Computed values

DFT-r2SCAN predicts that rhombohedral Ca1 F6 Ge1 [R-3] has a volume of 14.2 Å3/atom.